Calculated properties

Q: What does r²SCAN give for Al2 Au1 Li1 in Fm-3m, no. 225?
A: The heat of formation is -0.38 eV/atom.

Q: What does r²SCAN give for Ba3Ca4H12Cl2 in P-6?
A: The heat of formation is -0.95 eV/atom.

Task: estimate the r2SCAN+rVV10 result for ordered Hg0.25Zn0.75Se in P-43m, no. 215.
Answer: heat of formation -0.66 eV/atom

Q: What does r2SCAN+rVV10 give for Cs12 F16 Hf1 Si1 Te2 in R-3m, no. 166?
A: The heat of formation is -3.00 eV/atom.

Task: estimate the r²SCAN result for Sr3SbBO3 in P63/mmc.
Answer: heat of formation -2.59 eV/atom

Task: estimate the r2SCAN+rVV10 result for defect pyrochlore TlTaO3.
Answer: heat of formation -2.51 eV/atom

Task: estimate the r²SCAN result for As1 Cu3 Ga2 P12 Si5 Zn1 in P1, no. 1.
Answer: heat of formation -0.30 eV/atom

Task: estimate the r²SCAN result for Ag1 Al1 Bi1 Y5 in Fmmm, no. 69.
Answer: heat of formation -0.50 eV/atom

Q: What does HSE give for Zn6GaHfSnO4N5 in Cc?
A: The heat of formation is -0.93 eV/atom.

Q: What does r2SCANh give for Hf3 Mo1 O24 P6 W1 in R3, no. 146?
A: The heat of formation is -2.70 eV/atom.

Q: What does r2SCAN+rVV10 give for In3 Ir2 in P-3m1, no. 164?
A: The heat of formation is -0.22 eV/atom.

Q: What does r²SCAN give for NaAg3O4 in Pmmm?
A: The heat of formation is -0.46 eV/atom.

Task: estimate the r²SCAN result for GdTaO4 in P2/c.
Answer: heat of formation -3.52 eV/atom

Q: What does r²SCAN give for O6 Sc1 Y3 in R-3, no. 148?
A: The heat of formation is -3.87 eV/atom.

Task: estimate the GGA-PBEsol result for Au1 O6 Y3 in Cmmm, no. 65.
Answer: heat of formation -2.81 eV/atom

Task: estimate the r²SCAN result for Zr2MnAl3 in P63/mmc.
Answer: heat of formation -0.54 eV/atom

Task: estimate the HSE result for Na2 O8 Sr3 in P-1, no. 2.
Answer: heat of formation -1.62 eV/atom

Q: What does r²SCAN give for DyPaO4 in I41/amd?
A: The heat of formation is -4.04 eV/atom.

Q: What does r²SCAN give for N21 Y17 Zr2 in Pmmm, no. 47?
A: The heat of formation is -1.84 eV/atom.

Task: estimate the r²SCAN result for V1 W8 in I4/mmm, no. 139.
Answer: heat of formation -0.05 eV/atom

Q: What does r²SCAN give for Hg2 Ir3 Sc4 in I4/mmm, no. 139?
A: The heat of formation is -0.87 eV/atom.

Task: estimate the r²SCAN result for In1 Ni2 Sc2 in P4/mbm, no. 127.
Answer: heat of formation -0.53 eV/atom

Q: What does r2SCAN+U give for Cs4 Mo4 N1 O31 S8 in P1, no. 1?
A: The heat of formation is -1.79 eV/atom.

Task: estimate the r²SCAN result for Ta20Ir3Ga7 in Pm.
Answer: heat of formation -0.36 eV/atom